DFT results

Task: estimate the ωB97M-V//ωB97X-D3(BJ) result for Cl⁻ formation from gas-phase SiClI2⁻ by neutral loss of SiI2 (remark: not checked against measurements).
Answer: fragmentation energy at 0 K 2.56 eV

Q: What does ωB97M-V//ωB97X-D3(BJ) give for the gas-phase dissociation P(OMe)2⁺ → P(OMe)⁺ + OCH3 (remark: not checked against measurements)?
A: The fragmentation energy at 0 K is 5.06 eV.

Task: estimate the ωB97M-V//ωB97X-D3(BJ) result for the gas-phase dissociation Mo(cod)(CO)3⁺ → Mo(cod)(CO)2⁺ + CO (cod: 1,5-cyclooctadiene) (remark: not checked against measurements; far from the other functionals).
Answer: fragmentation energy at 0 K 1.42 eV

Task: estimate the ωB97M-V//ωB97X-D3(BJ) result for the gas-phase dissociation ZrCl3(StBu)⁺ → ZrCl2(StBu)⁺ + Cl (remark: not checked against measurements).
Answer: fragmentation energy at 0 K 2.68 eV

Task: estimate the ωB97M-V//ωB97X-D3(BJ) result for the reaction ReOF3⁺(g) → ReF3(g) + O⁺(g) (remark: not checked against measurements).
Answer: fragmentation energy at 0 K 10.02 eV

Q: What does ωB97M-V//ωB97X-D3(BJ) give for the gas-phase dissociation GeH(NMe2)⁻ → Ge(NMe2)⁻ + H (remark: not checked against measurements; a ground state's spin is unsure)?
A: The fragmentation energy at 0 K is 2.90 eV.

Q: What does ωB97M-V//ωB97X-D3(BJ) give for the gas-phase dissociation SiCl3(OiPr)⁺ → SiCl2(OiPr) + Cl⁺ (remark: not checked against measurements)?
A: The fragmentation energy at 0 K is 7.79 eV.

Q: What does ωB97M-V//ωB97X-D3(BJ) give for the gas-phase dissociation nOctSH⁻ (in loosely held pieces) → CH3CH2CH2CH2CH2CH2CH2CH2⁻ + SH (parent molecule: 1-octanethiol) (remark: not checked against measurements; the ion is at best metastable)?
A: The fragmentation energy at 0 K is 2.64 eV.